First-principles data

| formula | symmetry | functional | remark | net magnetization [μB per atom] |
|---|---|---|---|---|
| Bi2Ni2S5 | P-3 | r2SCAN+rVV10 | the magnetic order is undecided | 0.06 |
| orthorhombic Zn2CoF6 | Pbcn, orthorhombic | r2SCAN+U+rVV10 | the magnetic order is undecided | 0.33 |
| triclinic CdGaAsO | P1, triclinic | r2SCAN+rVV10 | - | 0.00 |
| trigonal YBiCoO6 | P312, trigonal | r2SCAN+U+rVV10 | - | 0.00 |
| TiRu3O6 | P21/c | r2SCAN+U | - | 0.00 |
| NbFeSn4 | P4/nbm | r2SCAN | - | 0.00 |
| monoclinic Li5N | C2/c, monoclinic | r2SCAN | - | 0.00 |
| YAl3Se6 | P21/c | r2SCAN+rVV10 | - | 0.00 |
| orthorhombic Lu3Sc3V6Ge5Si | Imm2, orthorhombic | r2SCAN | - | 0.00 |
| monoclinic PdPt3Cu6 | P21/m, monoclinic | r2SCAN | - | 0.00 |
| tetragonal LiGa2AsSe2 | I-4m2, tetragonal | r2SCAN | - | 0.00 |
| BiPaHfO6 | C2/m | r2SCAN | - | 0.00 |
| trigonal Mg5Sn(CN2)6 | P-3m1, trigonal | r2SCAN | - | 0.00 |
| triclinic Ti2NbO5 | P-1, triclinic | r2SCAN+U | the magnetic order is undecided | 0.12 |
| tetragonal Mg3Co4Ge3 | I4/mmm, tetragonal | r2SCAN | the magnetic order is undecided | 0.00 |
| rock salt YSb | Fm-3m, cubic | r2SCAN+rVV10 | - | 0.00 |